Calculated properties

r2SCAN predicts that monoclinic KYGeS₄ [No. 4] has a formation energy from the elements of -1.46 eV atom⁻¹.
HSE06 predicts that orthorhombic calcium cadmium antimonide (Ca₂CdSb₂) [No. 36] has a theoretical direct band gap of 1.24 eV and a ρ of 4.81 g cm⁻³.
r2SCAN gives NbSe2 [P63/mmc] (wavelength: 633, thickness: 200) a CIELAB chroma of 10, a planar-surface α_s of 65 %, a daylight transmittance at a film thickness of 200 nm of 1 %, a width of the energy window where the principal components of Re ε differ in sign of 0.07 eV and a reflectance contrast between polarisations at 633 nm of 3 points.
r2SCAN gives trigonal rhodium uranium oxide (Rh₂UO₆) [No. 162] a volume of 11.7 Å³/atom.
PBEsol, Reuss's bound at 300 K predicts that SrOsSi3 [I4mm] has a Reuss-averaged bulk modulus at room temperature (PBEsol) of 102 GPa.
r2SCAN+rVV10 predicts that triclinic NbSeS₃ [No. 1] has a volume of 22.5 Å³/atom.
r2SCAN+rVV10 predicts that orthorhombic Cs₂NaBAs₂ [No. 71] has a volume of 34.7 Å³/atom.
r2SCAN predicts that orthorhombic molybdenum cobalt gallium boride (Mo₂CoGa₂B₂) [No. 65] has a volume of 11.4 Å³/atom.